Within DFT (r2SCAN), Bi2VAsO8 (I-4) (in the unit cell of Y2VAsO8) is found to have a photon energy at which the absorption coefficient reaches 10 μm⁻¹ of 2.589 eV, a reflectivity at 589 nm of 21.38 %, a n(589 nm) of 2.720, an Im(ñ) at 589 nm of 0.000, a n(193 nm) of 2.430 and an Im(ñ) at 193 nm of 1.297.